Computed values

beta-MgSO4(110), top layer O, then O / DFT-r2SCAN / outer atoms move out from slab middle (O) 0.10 Å
Ba5In2Al2IrO13Cl in P63/mmc, (0001) surface, ending in half a plane of BaOCl over Al, from the bulk band edges / DFT-HSE06 / electron affinity 3.99 eV
Tl2Se3(001) in No. 15, top layer Se, then Tl, from the bulk band edges / r2SCAN+rVV10 / electron affinity 3.66 eV
shandite-type Co3InSnS2, P replacing S (P_S), defect formation energy minimized over growth conditions / r2SCAN with HSE06 band edges / formation energy with Fermi level in mid gap 0.95 eV
Nd3CuSnS7(0001) in No. 173, top layer a half layer of S, then Cu / DFT-r2SCAN / work function 5.26 eV
orthorhombic Zr2WO4(PO4)2, Tb replacing Zr (Tb_Zr) / r2SCAN with HSE06 band edges (remark: further charges may be stable) / zero phonon line (electron capture at charge 0) 3.65 eV / relaxation energy (electron capture at charge 0) 1.48 eV / mean phonon energy (electron capture at charge 0) 81 meV / classical barrier to nonradiative capture (electron capture at charge 0) 0.80 eV / emission peak if radiative (electron capture at charge 0) 2.18 eV / emission width at 300 K (electron capture at charge 0) 0.85 eV
brannerite CdV2O6, Cd-on-vanadium antisite defect (Cd_V) / r2SCAN with HSE06 band edges / zero phonon line (hole capture at charge -3) 2.00 eV / relaxation energy (hole capture at charge -3) 0.57 eV / mean phonon energy (hole capture at charge -3) 45 meV / lower bound on the Huang Rhys factor (hole capture at charge -3) 12.6 / classical barrier to nonradiative capture (hole capture at charge -3) 0.89 eV / emission peak if radiative (hole capture at charge -3) 1.43 eV
chalcopyrite AgGaS2 in I-42d, S vacancy / DFT-HSE06 / transition level above valence band (+2/0) 0.83 eV / transition level below conduction band (+2/0) 1.45 eV / transition level above valence band (0/-1) 1.89 eV / transition level below conduction band (0/-1) 0.39 eV
ordered CdTe0.5Se0.5(001) in No. 122, top layer a half layer of Cd, then TeSe, from the bulk band edges / DFT-HSE06 / ionization energy 5.68 eV
alpha-BeI2, small electron polaron / r2SCAN+rVV10 (remark: no self-trapped carrier was found) / trapping energy 0.00 eV
AgIn2PSe2 in No. 119, N replacing Se (N_Se) / DFT-HSE06 (remark: further charges may be stable) / transition level above valence band (0/-1) 0.39 eV / transition level below conduction band (0/-1) 0.46 eV
Sr3WN4 in No. 31, Li replacing Sr (Li_Sr), Wyckoff site 2a, x = 0, y = 0.14, z = 0 / r2SCAN with HSE06 band edges (remark: further charges may be stable) / unpaired electrons (charge 0) 1 / unpaired electrons (charge -1) 0.00